{"compound": "La2AuIn2", "space_group": "C2/m", "method": "DFT (r2SCAN)", "5d-projected electron count per La site in the occupied bands": 2.0, "normalized first moment of the occupied La 5d projected density of states about E_F [eV]": -1.79, "4f-projected electron count per La site in the occupied bands": 0.1, "normalized first moment of the occupied La 4f projected density of states about E_F [eV]": -1.17, "5d-projected electron count per Au site in the occupied bands": 9.5, "normalized first moment of the occupied Au 5d projected density of states about E_F [eV]": -4.64}
{"compound": "tetragonal Ca2 Ge4 Pt3 Zn1", "space_group": "P4̄m2, #115", "method": "DFT (r2SCAN)", "5d-projected electron count per Pt site in the occupied bands": 9.1, "normalized first moment of the occupied Pt 5d projected density of states about E_F [eV]": -3.93, "3d-projected electron count per Zn site in the occupied bands": 10, "normalized first moment of the occupied Zn 3d projected density of states about E_F [eV]": -7.63, "4s-projected electron count per Ge site in the occupied bands": 1.6, "normalized first moment of the occupied Ge 4s projected density of states about E_F [eV]": -9.09}
{"compound": "cubic ordered BaZr₀.₅Ti₀.₅O₃", "space_group": "Fm3̄m, #225", "method": "DFT (r2SCAN)", "5p-projected electron count per Ba site in the occupied bands": 5.9, "centre of gravity of the occupied Ba 5p states with respect to the top of the valence band [eV]": -10.33, "4d-projected electron count per Zr site in the occupied bands": 1.9, "centre of gravity of the occupied Zr 4d states with respect to the top of the valence band [eV]": -2.84, "3d-projected electron count per Ti site in the occupied bands": 2.0, "centre of gravity of the occupied Ti 3d states with respect to the top of the valence band [eV]": -2.87}
{"compound": "monoclinic C₈H₇ClO₂Ru", "space_group": "P2₁/c, #14", "method": "r2SCAN+rVV10", "2p-projected electron count per O site in the occupied bands": 4.4, "centre of gravity of the occupied O 2p states with respect to the top of the valence band [eV]": -6.29, "3p-projected electron count per Cl site in the occupied bands": 5.5, "centre of gravity of the occupied Cl 3p states with respect to the top of the valence band [eV]": -1.80}
{"compound": "orthorhombic Bi3 Ho5", "space_group": "Pnma, #62", "method": "r2SCAN+rVV10", "5d-projected electron count per Ho site in the occupied bands": 2.2, "normalized first moment of the occupied Ho 5d projected density of states about E_F [eV]": -1.90, "6s-projected electron count per Bi site in the occupied bands": 1.6, "normalized first moment of the occupied Bi 6s projected density of states about E_F [eV]": -11.51, "6p-projected electron count per Bi site in the occupied bands": 3.7, "normalized first moment of the occupied Bi 6p projected density of states about E_F [eV]": -3.12}
{"compound": "orthorhombic As1 Eu1 Na1 S4", "space_group": "Ama2, #40", "method": "DFT (r2SCAN)", "5d-projected electron count per Eu site in the occupied bands": 1.3, "4f-projected electron count per Eu site in the occupied bands": 6.9, "centre of gravity of the occupied Eu 4f states with respect to the top of the valence band [eV]": -0.12, "4s-projected electron count per As site in the occupied bands": 1.4, "centre of gravity of the occupied As 4s states with respect to the top of the valence band [eV]": -14.07, "4p-projected electron count per As site in the occupied bands": 2.7}
{"compound": "Pb4MnSb3O13", "space_group": "Cm", "method": "r2SCAN+U", "5s-projected electron count per Sb site in the occupied bands": 0.7, "centre of gravity of the occupied Sb 5s states with respect to the top of the valence band [eV]": -9.21, "5p-projected electron count per Sb site in the occupied bands": 1.1, "centre of gravity of the occupied Sb 5p states with respect to the top of the valence band [eV]": -5.84, "2p-projected electron count per O site in the occupied bands": 5.0, "centre of gravity of the occupied O 2p states with respect to the top of the valence band [eV]": -3.48}
{"compound": "orthorhombic Hf6 W1 Zn5", "space_group": "Cmmm, #65", "method": "DFT (r2SCAN)", "5d-projected electron count per Hf site in the occupied bands": 3.4, "normalized first moment of the occupied Hf 5d projected density of states about E_F [eV]": -1.89, "5d-projected electron count per W site in the occupied bands": 5.3, "normalized first moment of the occupied W 5d projected density of states about E_F [eV]": -1.58, "3d-projected electron count per Zn site in the occupied bands": 9.9, "normalized first moment of the occupied Zn 3d projected density of states about E_F [eV]": -7.22}
{"compound": "monoclinic F8 H2 Pb1 Pt1", "space_group": "C2/m, #12", "method": "r2SCAN+rVV10", "1s-projected electron count per H site in the occupied bands": 0.3, "centre of gravity of the occupied H 1s states with respect to the top of the valence band [eV]": -7.66, "2p-projected electron count per F site in the occupied bands": 5.5, "centre of gravity of the occupied F 2p states with respect to the top of the valence band [eV]": -3.97}
{"compound": "orthorhombic ordered Sr₀.₅Ca₀.₅Al₂O₄", "space_group": "Imm2, #44", "method": "DFT (r2SCAN)", "3p-projected electron count per Al site in the occupied bands": 0.7, "centre of gravity of the occupied Al 3p states with respect to the top of the valence band [eV]": -2.94, "2p-projected electron count per O site in the occupied bands": 5.3, "centre of gravity of the occupied O 2p states with respect to the top of the valence band [eV]": -1.87}
{"compound": "monoclinic Br1 Cl5 Pb1", "space_group": "C2/c, #15", "method": "r2SCAN+rVV10", "6s-projected electron count per Pb site in the occupied bands": 1.3, "centre of gravity of the occupied Pb 6s states with respect to the top of the valence band [eV]": -8.83, "6p-projected electron count per Pb site in the occupied bands": 1.5, "4p-projected electron count per Br site in the occupied bands": 4.9, "centre of gravity of the occupied Br 4p states with respect to the top of the valence band [eV]": -1.80, "3p-projected electron count per Cl site in the occupied bands": 5.3}
{"compound": "triclinic Bi1 Cr1 Ni1 O5", "space_group": "P1̄, #2", "method": "r2SCAN+U", "6s-projected electron count per Bi site in the occupied bands": 1.7, "centre of gravity of the occupied Bi 6s states with respect to the top of the valence band [eV]": -9.45, "6p-projected electron count per Bi site in the occupied bands": 1.4, "centre of gravity of the occupied Bi 6p states with respect to the top of the valence band [eV]": -4.78, "3d-projected electron count per Ni site in the occupied bands": 8.2, "centre of gravity of the occupied Ni 3d states with respect to the top of the valence band [eV]": -3.66}
{"compound": "triclinic C₁₂H₁₇FN₂O₃", "space_group": "P1̄, #2", "method": "r2SCAN+rVV10", "2p-projected electron count per C site in the occupied bands": 2.7, "centre of gravity of the occupied C 2p states with respect to the top of the valence band [eV]": -4.24, "1s-projected electron count per H site in the occupied bands": 0.7, "centre of gravity of the occupied H 1s states with respect to the top of the valence band [eV]": -4.19, "2p-projected electron count per O site in the occupied bands": 4.6, "centre of gravity of the occupied O 2p states with respect to the top of the valence band [eV]": -3.15}
{"compound": "trigonal Ca1 O6 Pt1 Sb1", "space_group": "P3̄1c, #163", "method": "DFT (r2SCAN)", "2p-projected electron count per O site in the occupied bands": 5.0, "normalized first moment of the occupied O 2p projected density of states about E_F [eV]": -3.04}
{"compound": "KNa3Al4Ge4O16", "space_group": "P21", "method": "DFT (r2SCAN)", "3p-projected electron count per K site in the occupied bands": 6.0, "centre of gravity of the occupied K 3p states with respect to the top of the valence band [eV]": -11.42, "3p-projected electron count per Al site in the occupied bands": 0.7, "centre of gravity of the occupied Al 3p states with respect to the top of the valence band [eV]": -2.82, "4s-projected electron count per Ge site in the occupied bands": 0.5, "centre of gravity of the occupied Ge 4s states with respect to the top of the valence band [eV]": -6.79}
{"compound": "okayamalite (Ca₂SiB₂O₇)", "method": "DFT (r2SCAN)", "3p-projected electron count per Si site in the occupied bands": 0.9, "centre of gravity of the occupied Si 3p states with respect to the top of the valence band [eV]": -4.86, "2p-projected electron count per B site in the occupied bands": 1.0, "centre of gravity of the occupied B 2p states with respect to the top of the valence band [eV]": -5.02, "2p-projected electron count per O site in the occupied bands": 5.1, "centre of gravity of the occupied O 2p states with respect to the top of the valence band [eV]": -2.71}